Calculated properties

| Formula | Case | Functional | Remark | N(film)–Mo(electrode) contacts per unit interface area [per nm²] | Minimum N(film)–Mo(electrode) interatomic distance d_min [Å] | Average contact length d_avg from nitrogen in the film to molybdenum in the electrode [Å] | Al(film)–Mo(electrode) contacts per unit interface area [per nm²] | Minimum Al(film)–Mo(electrode) interatomic distance d_min [Å] | Average contact length d_avg from aluminum in the film to molybdenum in the electrode [Å] |
|---|---|---|---|---|---|---|---|---|---|
| short-circuited Mo(110)/wurtzite Al0.67Sc0.33N(0001)/Mo(110) capacitor | 8 cation planes thick, ordered alloy with zigzag chains of the rarer cation, bcc Mo strained to fit the film, abrupt single-domain model, with Al in place of all the outermost cations at its top interface, polarized away from the top interface, at the interface that the polarization points toward | r2SCAN+rVV10 | not checked against measurements | 1.2 | 2.61 | 2.61 | 14.5 | 2.76 | 2.91 |